Relaxed structures from a DFT study of CHCHCHCC adsorbed on Ni-terminated δ-Ni2Si(100) (axes b < a < c) precovered with 19.1 Si per nm²

They can include metastable forms and reference structures, such as a clean host or a free molecule. Learned potentials proposed many of the starting structures, and made any amorphous part.

A slab (C5H3Ni48Si44), relaxed in rev-vdW-DF2 with the first 32 atoms held:
100
Lattice="10.2355 0 0 -0.551 10.2207 0 0 0 25" pbc="T T F"
Ni 0.311 1.679 6
Ni 7.85 4.234 6
Ni 5.154 6.789 6
Ni 2.457 9.344 6
Ni 4.737 0.949 6.646
Ni 2.041 3.504 6.646
Ni 9.58 6.059 6.646
Ni 6.883 8.614 6.646
Si 9.008 0.055 6.872
Si 6.311 2.61 6.872
Si 3.615 5.165 6.872
Si 0.918 7.72 6.872
Si 2.542 1.332 7.232
Si -0.155 3.887 7.232
Si 7.384 6.443 7.232
Si 4.687 8.998 7.232
Ni 8.507 2.226 7.459
Ni 5.81 4.782 7.459
Ni 3.114 7.337 7.459
Ni 0.417 9.892 7.459
Ni 6.777 0.401 8.104
Ni 4.081 2.956 8.104
Ni 1.384 5.511 8.104
Ni 8.923 8.067 8.104
Ni 0.762 2.154 8.508
Ni 8.3 4.709 8.508
Ni 5.604 7.264 8.508
Ni 2.907 9.819 8.508
Ni 9.268 0.329 9.154
Ni 6.571 2.884 9.154
Ni 3.874 5.439 9.154
Ni 1.178 7.994 9.154
Si 4.99 1.211 9.22
Si 2.297 3.797 9.271
Si 9.846 6.35 9.37
Si 7.155 8.883 9.371
Si 8.774 2.516 9.694
Si 6.074 5.087 9.675
Si 3.388 7.61 9.673
Si 0.687 10.135 9.723
Ni 2.789 1.625 9.842
Ni 0.108 4.19 9.916
Ni 4.953 9.26 9.925
Ni 7.639 6.717 9.983
Ni 7.27 0.85 10.626
Ni 4.537 3.534 10.642
Ni 1.887 6.09 10.715
Ni 9.439 8.49 10.668
Ni 0.269 1.614 11.017
Ni 7.764 4.188 11.092
Ni 2.369 9.126 11.139
Ni 5.013 6.667 11.194
Ni 4.605 0.925 11.438
Ni 2.004 3.477 11.515
Si 6.257 2.542 11.741
Ni 9.566 6.003 11.703
Ni 6.781 8.568 11.727
Si 8.418 10.185 11.869
Si 2.43 1.228 12.043
Si -0.142 3.776 12.123
Si 3.525 5.077 12.067
Si 7.334 6.374 12.203
Si 0.879 7.617 12.175
Si 4.54 8.971 12.151
Ni 8.599 2.123 12.64
Ni 0.352 9.85 12.563
Ni 5.826 4.562 12.981
Ni 3.106 7.336 13.028
Ni 6.422 0.518 13.071
Ni 3.85 2.858 13.063
Ni 1.397 5.333 13.226
Ni 8.81 8.084 13.286
Si 7.973 4.135 13.565
Si 5.194 6.627 13.562
Si 4.278 0.733 13.912
Si 0.233 1.369 13.926
Si 9.578 5.949 14.077
Si 6.809 8.98 14.105
Si 2.222 9.173 14.102
Si 1.785 3.133 14.161
Si 5.997 2.53 14.274
Si 0.003 9.444 14.935
C 5.774 7.655 15.014
Si 8.503 2.05 15.051
Si 2.906 6.028 15.063
Si 4.763 4.49 15.173
Si 3.925 8.089 15.532
Si 6.712 0.606 15.625
Si 3.626 2.397 15.564
Si 0.967 4.831 15.629
Si 8.633 7.576 15.565
Si 8.81 4.234 15.929
C 6.813 7.076 15.935
Si 6.673 5.169 16.457
C 6.707 6.883 17.414
C 9.098 7.367 17.36
H -0.148 7.487 17.804
H 5.783 7.126 17.953
C 7.998 7.067 18.099
H 8.038 6.912 19.182

A slab (C5H3Ni48Si44), relaxed in rev-vdW-DF2 with the first 32 atoms held:
100
Lattice="10.2355 0 0 -0.551 10.2207 0 0 0 25" pbc="T T F"
Ni 0.311 1.679 6
Ni 7.85 4.234 6
Ni 5.154 6.789 6
Ni 2.457 9.344 6
Ni 4.737 0.949 6.646
Ni 2.041 3.504 6.646
Ni 9.58 6.059 6.646
Ni 6.883 8.614 6.646
Si 9.008 0.055 6.872
Si 6.311 2.61 6.872
Si 3.615 5.165 6.872
Si 0.918 7.72 6.872
Si 2.542 1.332 7.232
Si -0.155 3.887 7.232
Si 7.384 6.443 7.232
Si 4.687 8.998 7.232
Ni 8.507 2.226 7.459
Ni 5.81 4.782 7.459
Ni 3.114 7.337 7.459
Ni 0.417 9.892 7.459
Ni 6.777 0.401 8.104
Ni 4.081 2.956 8.104
Ni 1.384 5.511 8.104
Ni 8.923 8.067 8.104
Ni 0.762 2.154 8.508
Ni 8.3 4.709 8.508
Ni 5.604 7.264 8.508
Ni 2.907 9.819 8.508
Ni 9.268 0.329 9.154
Ni 6.571 2.884 9.154
Ni 3.874 5.439 9.154
Ni 1.178 7.994 9.154
Si 5.006 1.215 9.31
Si 2.303 3.787 9.284
Si 9.855 6.348 9.32
Si 7.149 8.895 9.359
Si 8.755 2.505 9.721
Si 6.063 5.071 9.707
Si 3.376 7.62 9.679
Si 0.684 10.14 9.739
Ni 2.806 1.609 9.883
Ni 0.113 4.182 9.911
Ni 7.652 6.72 9.917
Ni 4.94 9.247 9.972
Ni 7.213 0.888 10.606
Ni 4.579 3.463 10.642
Ni 9.403 8.543 10.647
Ni 1.903 6.091 10.697
Ni 0.283 1.653 11
Ni 7.769 4.202 11.053
Ni 4.996 6.683 11.139
Ni 2.344 9.151 11.159
Ni 2.051 3.456 11.522
Ni 4.654 0.88 11.571
Ni 9.622 6.067 11.593
Ni 6.808 8.5 11.643
Si 6.223 2.499 12.027
Si 8.313 10.17 11.969
Si 2.485 1.226 12.112
Si -0.164 3.837 12.124
Si 3.548 5.091 12.061
Si 7.397 6.338 12.138
Si 0.916 7.648 12.242
Si 4.509 8.902 12.218
Ni 8.504 2.195 12.413
Ni 0.269 9.923 12.489
Ni 5.854 4.72 12.675
Ni 6.64 0.262 13.068
Ni 4.013 2.905 13.113
Ni 1.387 5.335 13.131
Ni 3.075 7.31 13.085
Ni 8.927 7.912 13.283
Si 0.151 1.587 13.644
Si 5.206 6.678 13.631
Si 7.862 4.012 13.697
Si 4.558 0.758 14.032
Si 1.85 3.179 14.047
Si 9.535 5.726 14.031
Si 6.709 8.448 14.117
Si 0.295 9.31 14.63
Si 2.709 9.031 14.711
Si 4.94 4.36 14.904
Si 6.909 1.067 15.229
Si 3.209 6.227 15.267
Si 3.638 2.447 15.513
Si 1.059 4.911 15.532
Si 8.454 7.247 15.522
Si 9.309 1.338 15.743
Si 7.022 3.347 15.815
C 9.39 9.831 16.066
Si 5.879 9.245 16.295
C 8.619 8.817 16.549
Si 3.699 8.215 16.694
Si 9.342 3.498 16.809
C 7.328 6.469 16.784
H 6.94 5.459 16.871
C 7.462 8.799 17.484
C 7.025 7.403 17.727
H 7.498 9.473 18.351
H 6.394 7.184 18.594

A slab (C5H3Ni48Si44), relaxed in rev-vdW-DF2 with the first 32 atoms held:
100
Lattice="10.2355 0 0 -0.551 10.2207 0 0 0 25" pbc="T T F"
Ni 0.311 1.679 6
Ni 7.85 4.234 6
Ni 5.154 6.789 6
Ni 2.457 9.344 6
Ni 4.737 0.949 6.646
Ni 2.041 3.504 6.646
Ni 9.58 6.059 6.646
Ni 6.883 8.614 6.646
Si 9.008 0.055 6.872
Si 6.311 2.61 6.872
Si 3.615 5.165 6.872
Si 0.918 7.72 6.872
Si 2.542 1.332 7.232
Si -0.155 3.887 7.232
Si 7.384 6.443 7.232
Si 4.687 8.998 7.232
Ni 8.507 2.226 7.459
Ni 5.81 4.782 7.459
Ni 3.114 7.337 7.459
Ni 0.417 9.892 7.459
Ni 6.777 0.401 8.104
Ni 4.081 2.956 8.104
Ni 1.384 5.511 8.104
Ni 8.923 8.067 8.104
Ni 0.762 2.154 8.508
Ni 8.3 4.709 8.508
Ni 5.604 7.264 8.508
Ni 2.907 9.819 8.508
Ni 9.268 0.329 9.154
Ni 6.571 2.884 9.154
Ni 3.874 5.439 9.154
Ni 1.178 7.994 9.154
Si 4.996 1.198 9.211
Si 2.297 3.789 9.289
Si 9.835 6.337 9.328
Si 7.158 8.88 9.41
Si 8.769 2.526 9.652
Si 6.068 5.065 9.717
Si 3.391 7.613 9.657
Ni 2.81 1.61 9.831
Si 0.67 10.154 9.775
Ni 0.122 4.173 9.932
Ni 4.962 9.256 9.939
Ni 7.619 6.697 9.988
Ni 7.285 0.874 10.617
Ni 4.519 3.471 10.577
Ni 9.353 8.499 10.611
Ni 1.9 6.071 10.694
Ni 0.122 1.706 11.1
Ni 7.882 4.208 11.073
Ni 2.473 9.167 11.121
Ni 5.02 6.731 11.16
Ni 4.788 0.954 11.467
Ni 2.035 3.42 11.556
Ni 9.647 6.052 11.62
Si 6.347 2.642 11.733
Ni 6.83 8.476 11.771
Si 8.88 0.012 11.966
Si 2.581 1.224 12.025
Si 3.575 5.063 11.973
Si 0.949 7.652 12.114
Si -0.201 3.863 12.17
Si 7.463 6.266 12.236
Si 4.63 8.953 12.176
Ni 0.347 9.891 12.281
Ni 3.198 7.231 12.966
Ni 6.687 0.332 13.149
Ni 8.479 2.42 13.088
Ni 4.174 2.987 13.065
Ni 8.942 8.025 13.145
Ni 1.37 5.322 13.172
Ni 6.391 4.401 13.29
Si 5.361 6.443 13.521
Si 0.36 1.448 13.631
Si 4.419 0.732 13.816
Si 1.96 3.12 14.017
Si 2.415 9.152 14.025
Si 9.602 6.076 14.179
Si 6.359 2.335 14.322
Si 7.017 8.777 14.357
Si 0.169 9.457 14.6
Si 8.251 4.255 14.844
Si 3.005 5.911 15.048
C 5.743 7.534 15.041
Si 4.758 4.305 15.097
Si 9.081 1.884 15.412
Si 3.905 8.008 15.444
Si 3.647 2.249 15.516
Si 1.033 4.842 15.487
Si 8.95 7.958 15.636
Si 7.089 0.577 15.743
C 6.197 6.809 16.254
Si 6.613 4.973 16.389
Si 9.718 3.628 16.856
C 6.034 7.238 17.551
H 5.675 8.244 17.801
C 6.665 5.009 18.242
C 6.331 6.28 18.607
H 6.909 4.225 18.957
H 6.264 6.596 19.653

A slab (C5H3Ni48Si44), relaxed in rev-vdW-DF2 with the first 32 atoms held:
100
Lattice="10.2355 0 0 -0.551 10.2207 0 0 0 25" pbc="T T F"
Ni 0.311 1.679 6
Ni 7.85 4.234 6
Ni 5.154 6.789 6
Ni 2.457 9.344 6
Ni 4.737 0.949 6.646
Ni 2.041 3.504 6.646
Ni 9.58 6.059 6.646
Ni 6.883 8.614 6.646
Si 9.008 0.055 6.872
Si 6.311 2.61 6.872
Si 3.615 5.165 6.872
Si 0.918 7.72 6.872
Si 2.542 1.332 7.232
Si -0.155 3.887 7.232
Si 7.384 6.443 7.232
Si 4.687 8.998 7.232
Ni 8.507 2.226 7.459
Ni 5.81 4.782 7.459
Ni 3.114 7.337 7.459
Ni 0.417 9.892 7.459
Ni 6.777 0.401 8.104
Ni 4.081 2.956 8.104
Ni 1.384 5.511 8.104
Ni 8.923 8.067 8.104
Ni 0.762 2.154 8.508
Ni 8.3 4.709 8.508
Ni 5.604 7.264 8.508
Ni 2.907 9.819 8.508
Ni 9.268 0.329 9.154
Ni 6.571 2.884 9.154
Ni 3.874 5.439 9.154
Ni 1.178 7.994 9.154
Si 4.997 1.225 9.269
Si 2.309 3.804 9.324
Si 9.85 6.336 9.329
Si 7.145 8.88 9.303
Si 8.751 2.539 9.707
Si 6.053 5.076 9.694
Si 3.402 7.582 9.679
Si 0.698 10.152 9.733
Ni 2.813 1.638 9.864
Ni 0.12 4.183 9.913
Ni 7.631 6.697 9.931
Ni 4.945 9.267 9.9
Ni 7.207 0.92 10.608
Ni 9.416 8.461 10.571
Ni 4.536 3.564 10.709
Ni 1.933 6.032 10.737
Ni 0.226 1.649 11.033
Ni 2.444 9.138 11.086
Ni 7.673 4.169 11.162
Ni 4.979 6.603 11.259
Ni 4.666 0.916 11.531
Ni 1.984 3.477 11.59
Ni 9.531 5.98 11.627
Ni 6.782 8.532 11.574
Si 8.377 10.15 11.762
Si 6.168 2.558 11.974
Si 2.478 1.252 12.052
Si 9.976 3.805 12.123
Si 0.884 7.583 12.074
Si 4.562 8.896 12.107
Si 3.482 5.059 12.242
Si 7.313 6.353 12.17
Ni 0.412 9.817 12.322
Ni 8.474 2.136 12.558
Ni 5.741 4.811 12.997
Ni 3.063 7.306 12.987
Ni 8.859 8.059 13.027
Ni 6.624 0.295 13.075
Ni 3.888 2.822 13.183
Ni 1.203 5.303 13.278
Si 0.182 1.398 13.576
Si 4.439 0.675 13.946
Si 5.25 6.961 13.95
Si 7.394 3.57 13.965
Si 2.206 9.235 13.992
Si 1.739 3.049 14.133
Si 9.41 6.1 14.096
Si 6.915 8.616 14.123
Si -0.056 9.539 14.646
Si 8.107 1.297 14.666
Si 4.572 4.273 14.999
C 8.289 4.828 14.979
Si 2.719 5.821 15.168
Si 3.592 7.918 15.464
Si 8.761 7.936 15.54
Si 5.594 10.199 15.521
Si 3.626 2.17 15.633
Si 0.774 4.66 15.555
Si 6.556 5.579 15.568
Si 6.284 2.463 15.995
C 9.186 4.285 16.148
Si 9.059 2.331 16.628
C 8.663 4.858 17.439
C 7.384 2.769 17.551
H 8.954 5.854 17.785
C 7.692 4.135 18.055
H 7.041 2.08 18.336
H 7.182 4.521 18.942

A slab (C5H3Ni48Si44), relaxed in rev-vdW-DF2 with the first 32 atoms held:
100
Lattice="10.2355 0 0 -0.551 10.2207 0 0 0 25" pbc="T T F"
Ni 0.311 1.679 6
Ni 7.85 4.234 6
Ni 5.154 6.789 6
Ni 2.457 9.344 6
Ni 4.737 0.949 6.646
Ni 2.041 3.504 6.646
Ni 9.58 6.059 6.646
Ni 6.883 8.614 6.646
Si 9.008 0.055 6.872
Si 6.311 2.61 6.872
Si 3.615 5.165 6.872
Si 0.918 7.72 6.872
Si 2.542 1.332 7.232
Si -0.155 3.887 7.232
Si 7.384 6.443 7.232
Si 4.687 8.998 7.232
Ni 8.507 2.226 7.459
Ni 5.81 4.782 7.459
Ni 3.114 7.337 7.459
Ni 0.417 9.892 7.459
Ni 6.777 0.401 8.104
Ni 4.081 2.956 8.104
Ni 1.384 5.511 8.104
Ni 8.923 8.067 8.104
Ni 0.762 2.154 8.508
Ni 8.3 4.709 8.508
Ni 5.604 7.264 8.508
Ni 2.907 9.819 8.508
Ni 9.268 0.329 9.154
Ni 6.571 2.884 9.154
Ni 3.874 5.439 9.154
Ni 1.178 7.994 9.154
Si 5.006 1.215 9.27
Si 2.305 3.786 9.302
Si 9.848 6.347 9.399
Si 7.143 8.9 9.364
Si 8.777 2.524 9.665
Si 6.073 5.088 9.678
Si 3.394 7.602 9.691
Si 0.666 10.165 9.716
Ni 2.819 1.613 9.855
Ni 0.113 4.169 9.926
Ni 7.638 6.724 9.94
Ni 4.952 9.276 9.937
Ni 4.583 3.483 10.637
Ni 9.361 8.545 10.635
Ni 7.283 0.936 10.654
Ni 1.874 6.001 10.659
Ni 2.4 9.238 11.003
Ni 0.177 1.616 11.102
Ni 7.736 4.15 11.084
Ni 5.074 6.706 11.201
Ni 4.713 0.95 11.56
Ni 2.112 3.38 11.591
Ni 9.465 5.906 11.748
Ni 6.766 8.711 11.709
Si 6.283 2.587 11.898
Si 8.939 0.051 11.978
Si 2.49 1.185 12.048
Si 3.587 5.066 11.982
Si 0.808 7.585 11.962
Si -0.082 3.714 12.115
Si 7.268 6.567 12.154
Si 4.524 8.967 12.168
Ni 0.407 9.803 12.495
Ni 2.974 7.308 12.7
Ni 5.884 4.861 13.014
Ni 8.523 2.269 13.094
Ni 8.867 8.064 13.122
Ni 1.403 5.28 13.15
Ni 6.637 0.475 13.276
Ni 4.117 2.928 13.257
Si 8.149 4.563 13.376
Si 0.291 1.408 13.736
Si 4.899 6.752 13.697
Si 4.294 0.625 13.878
Si 2.18 9.096 13.975
Si 1.875 3.097 14.088
Si 9.75 6.15 14.164
Si 7.094 8.825 14.263
Si 6.36 2.79 14.367
Si -0.108 9.489 14.794
Si 2.719 6.072 14.903
C 5.576 7.989 14.907
Si 8.281 0.854 15.145
Si 4.521 4.495 15.121
Si 8.78 3.291 15.402
Si 6.854 4.976 15.503
Si 0.854 4.668 15.581
Si 5.792 0.875 15.699
Si 3.667 2.318 15.662
Si 8.779 7.742 15.668
C 4.757 8.445 15.902
Si 2.926 8.085 16.037
C 5.067 9.52 16.895
H 6.05 9.427 17.386
C 2.77 9.016 17.634
C 3.93 9.687 17.851
H 1.905 9.134 18.287
H 4.612 0.153 18.694

A slab (Ni48Si44), relaxed in rev-vdW-DF2 with the first 32 atoms held:
92
Lattice="10.2355 0 0 -0.551 10.2207 0 0 0 25" pbc="T T F"
Ni 0.311 1.679 6
Ni 7.85 4.234 6
Ni 5.154 6.789 6
Ni 2.457 9.344 6
Ni 4.737 0.949 6.646
Ni 2.041 3.504 6.646
Ni 9.58 6.059 6.646
Ni 6.883 8.614 6.646
Si 9.008 0.055 6.872
Si 6.311 2.61 6.872
Si 3.615 5.165 6.872
Si 0.918 7.72 6.872
Si 2.542 1.332 7.232
Si -0.155 3.887 7.232
Si 7.384 6.443 7.232
Si 4.687 8.998 7.232
Ni 8.507 2.226 7.459
Ni 5.81 4.782 7.459
Ni 3.114 7.337 7.459
Ni 0.417 9.892 7.459
Ni 6.777 0.401 8.104
Ni 4.081 2.956 8.104
Ni 1.384 5.511 8.104
Ni 8.923 8.067 8.104
Ni 0.762 2.154 8.508
Ni 8.3 4.709 8.508
Ni 5.604 7.264 8.508
Ni 2.907 9.819 8.508
Ni 9.268 0.329 9.154
Ni 6.571 2.884 9.154
Ni 3.874 5.439 9.154
Ni 1.178 7.994 9.154
Si 5.005 1.24 9.303
Si 9.848 6.335 9.29
Si 7.154 8.902 9.321
Si 2.319 3.8 9.355
Si 8.745 2.52 9.696
Si 6.052 5.063 9.703
Si 3.405 7.592 9.686
Si 0.678 10.148 9.747
Ni 2.806 1.622 9.889
Ni 0.114 4.166 9.913
Ni 7.628 6.704 9.901
Ni 4.956 9.284 9.905
Ni 9.371 8.509 10.586
Ni 7.238 0.96 10.699
Ni 4.572 3.529 10.708
Ni 1.953 6.016 10.703
Ni 0.171 1.609 11.046
Ni 2.429 9.161 11.087
Ni 7.649 4.102 11.165
Ni 4.968 6.586 11.251
Ni 4.648 0.917 11.542
Ni 9.544 5.97 11.54
Ni 1.943 3.398 11.608
Ni 6.792 8.549 11.57
Si 0.86 7.574 12.033
Si 8.37 10.195 12.002
Si 2.435 1.224 12.102
Si 9.951 3.755 12.126
Si 7.32 6.334 12.115
Si 4.559 8.914 12.106
Si 6.166 2.551 12.166
Si 3.5 5.024 12.23
Ni 0.38 9.792 12.387
Ni 8.46 2.162 12.766
Ni 3.029 7.344 12.947
Ni 5.826 4.792 13.021
Ni 8.862 7.993 13.042
Ni 6.529 0.336 13.129
Ni 3.944 2.83 13.114
Ni 1.26 5.3 13.129
Si 5.244 6.909 13.788
Si 2.124 9.288 13.944
Si 7.853 4.102 13.955
Si 9.38 5.919 14.012
Si 4.384 0.735 14.082
Si 1.531 3.028 14.062
Si 6.856 8.581 14.056
Si 9.998 1.476 14.649
Si -0.148 9.413 14.67
Si 7.621 1.608 14.874
Si 4.366 4.195 15.008
Si 2.719 5.854 14.995
Si 3.613 7.962 15.332
Si 0.689 4.921 15.513
Si 8.619 7.709 15.494
Si 5.59 10.018 15.54
Si 3.26 2.246 15.552
Si 6.313 5.311 15.566
Si 7.599 3.442 16.365
Si 9.954 3.014 16.576
